DFT results

Task: estimate the PBEsol result for a (010)-oriented AgGaTe$_{2}$ surface [#14] (4.1 Å film).
Answer: calculated band gap 1.7 eV
In experiments on bulk AgGaTe2 (chalcopyrite, I-42d), the band gap is 1.32 eV (300 K).

Q: What does HSE06 give for YScSe$_{2}$O$_{6}$F$_{2}$ [#6]?
A: The calculated band gap is 5.3 eV.